{"compound": "orthorhombic ScGeTe4", "space_group": "Cmc21", "method": "r2SCAN+rVV10", "volumetric mass density [g/cm³]": 5.83, "energy above the convex hull of competing phases [meV atom⁻¹]": 52, "cohesive energy Ec [eV atom⁻¹]": 3.60, "Fermi-level density of states [per eV per atom]": 0.29}
{"compound": "BaTl8", "space_group": "I4/mmm", "method": "r2SCAN+rVV10", "volumetric mass density [g/cm³]": 10.91, "energy above the convex hull of competing phases [meV atom⁻¹]": 10, "cohesive energy Ec [eV atom⁻¹]": 2.51, "Fermi-level density of states [per eV per atom]": 0.49}
{"compound": "monoclinic Sb4(PO4)3(SO4)", "space_group": "Cm", "method": "vdW-DF-cx", "volumetric mass density [g/cm³]": 4.18, "energy above the convex hull of competing phases [meV atom⁻¹]": 78}
{"compound": "orthorhombic Ag2SiSe3", "space_group": "Cmc21", "method": "r2SCAN meta-GGA", "volumetric mass density [g/cm³]": 5.38, "energy above the convex hull of competing phases [meV atom⁻¹]": 33, "cohesive energy Ec [eV atom⁻¹]": 3.32}
{"compound": "rhombohedral Zr2C", "space_group": "R-3m", "method": "r2SCAN meta-GGA", "volumetric mass density [g/cm³]": 6.21, "energy above the convex hull of competing phases [meV atom⁻¹]": 25, "cohesive energy Ec [eV atom⁻¹]": 7.05, "Fermi-level density of states [per eV per atom]": 0.53}
{"compound": "rhombohedral In3CrO6", "space_group": "R-3", "method": "r2SCAN meta-GGA", "volumetric mass density [g/cm³]": 6.69, "energy above the convex hull of competing phases [meV atom⁻¹]": 17, "cohesive energy Ec [eV atom⁻¹]": 4.75}
{"compound": "tetragonal GeO", "space_group": "P4/nmm", "method": "r2SCAN+rVV10", "volumetric mass density [g/cm³]": 5.40, "cohesive energy Ec [eV atom⁻¹]": 4.59}
{"compound": "monoclinic Na2HgSiTe4", "space_group": "C2", "system": "spin-paired calculation", "method": "r2SCAN+rVV10", "volumetric mass density [g/cm³]": 5.09, "cohesive energy Ec [eV atom⁻¹]": 2.73}
{"compound": "orthorhombic Ba2Pt10H", "space_group": "Cmm2", "method": "r2SCAN meta-GGA", "volumetric mass density [g/cm³]": 15.61, "energy above the convex hull of competing phases [meV atom⁻¹]": 17, "cohesive energy Ec [eV atom⁻¹]": 5.38, "Fermi-level density of states [per eV per atom]": 0.60}
{"compound": "HfNbN2", "space_group": "P4/mmm", "method": "r2SCAN+rVV10", "volumetric mass density [g/cm³]": 11.20, "energy above the convex hull of competing phases [meV atom⁻¹]": 127, "cohesive energy Ec [eV atom⁻¹]": 7.34, "Fermi-level density of states [per eV per atom]": 0.42}
{"compound": "GeSe", "space_group": "Cmcm", "method": "r2SCAN+rVV10", "volumetric mass density [g/cm³]": 4.80, "energy above the convex hull of competing phases [meV atom⁻¹]": 30, "cohesive energy Ec [eV atom⁻¹]": 3.59, "Fermi-level density of states [per eV per atom]": 0.07, "expt.": "GeSe (Pnma): density = 5.6 g/cm³, cohesive energy = 642 kJ/mol (heats of formation)"}
{"compound": "orthorhombic Ba2PtGa", "space_group": "Amm2", "method": "r2SCAN+rVV10", "volumetric mass density [g/cm³]": 7.05, "energy above the convex hull of competing phases [meV atom⁻¹]": 44, "cohesive energy Ec [eV atom⁻¹]": 4.07, "Fermi-level density of states [per eV per atom]": 0.91}
{"compound": "monoclinic FeIn24As7Te24", "space_group": "Cm", "method": "r2SCAN+rVV10", "volumetric mass density [g/cm³]": 5.69, "cohesive energy Ec [eV atom⁻¹]": 3.01}
{"compound": "rhombohedral Ba5La3Te8", "space_group": "R-3m", "method": "r2SCAN meta-GGA", "volumetric mass density [g/cm³]": 5.57, "energy above the convex hull of competing phases [meV atom⁻¹]": 36, "cohesive energy Ec [eV atom⁻¹]": 4.49, "Fermi-level density of states [per eV per atom]": 0.46}
{"compound": "tetragonal Sr2GaTaO6", "space_group": "I4/m", "method": "r2SCAN meta-GGA", "volumetric mass density [g/cm³]": 7.07, "energy above the convex hull of competing phases [meV atom⁻¹]": -35, "cohesive energy Ec [eV atom⁻¹]": 6.19}
{"compound": "hexagonal RhZr4N3", "space_group": "P63/mmc", "method": "r2SCAN meta-GGA", "volumetric mass density [g/cm³]": 7.74, "cohesive energy Ec [eV atom⁻¹]": 6.89, "Fermi-level density of states [per eV per atom]": 0.522}